Task: estimate the DD-r2SCAN result for a Zr_{Ga}-V_{Ga} pair in monoclinic Ga₂O₃ (Ga sites: CN = 4 to O, d_avg = 1.84 Å, and CN = 4 to O, d_avg = 1.84 Å, M = 1 μB (q = -1), 0 μB (q = -2), metastable at q = -1) (remark: it has rearranged away from the named sites; one charge is never the lowest (negative U)).
Answer: total mass-weighted distortion ΔQ (-1/-2) 2.71 amu^½ Å and maximum atomic displacement between charge states -1 and -2 0.15 Å

Q: What does r2SCAN+rVV10 give for the reaction WF5* → WF4* + F* (further dissociation; following WF6 → WF5* + F*; the grafted W is bonded to one O of the surface) on wurtzite-structured ZnO(101̄0) with no adsorbates (surface cell area 1.34 nm²)?
A: The ΔZPE(Ea) from an intermediate state is -0.03 eV.

Q: What does r2SCAN+rVV10 give for (Mg, Mo) co-doped layered hexagonal GaN with 25% Mg and 8.33% Mo on the cation sites, layers held flat (fully relaxed, single Ga₃₂Mg₁₂Mo₄N₄₈ SQS) (remark: an electronic state is unsure)?
A: The N effective coordination number is 3.8 and the average bond length of N is 1.982 Å.

Q: What does RPBE//rev-vdW-DF2 give for CH₃C* → CH₂C* + H* on Al/Cu-terminated θ-CuAl₂(101) (remark: not checked against measurements; the surface itself rearranges)?
A: The reaction energy with each species adsorbed separately is 0.22 eV.